DFT results

DFT (r2SCAN) run on monoclinic Ag3TaO4 (space group C2/c) finished: incompressibility = 89 GPa
DFT-PBEsol run on tetragonal LiTa2Ru3 (space group P4/mmm) finished: incompressibility = 205 GPa
r²SCAN+rVV10 run on CsCuTiSeS2 (space group C2221) finished: incompressibility = 23 GPa
r²SCAN+rVV10 run on trigonal NaLi5Au3Sn3 (space group P3m1) finished: incompressibility = 53 GPa
DFT (r2SCAN) run on tetragonal La2Pd2Pb (space group P4/mbm) finished: incompressibility = 76 GPa
r²SCAN+U run on triclinic Ag2MoO5 (space group P-1) finished: incompressibility = 72 GPa
r²SCAN+rVV10 run on tetragonal Ba2Sb (space group I4/mmm) finished: incompressibility = 26 GPa
DFT (r2SCAN) run on rhombohedral FeNi15Ga2Sb2 (space group R-3m) finished: incompressibility = 198 GPa
DFT (r2SCAN) run on orthorhombic La4FeIr5 (space group Pbam) finished: incompressibility = 119 GPa
DFT (r2SCAN) run on rhombohedral CeZrC2 (space group R-3m) finished: incompressibility = 176 GPa
r²SCAN+U run on orthorhombic PdGe7V8O32 (space group Fmm2) finished: incompressibility = 257 GPa
DFT (r2SCAN) run on orthorhombic CaC4 (space group Cmcm) finished: incompressibility = 109 GPa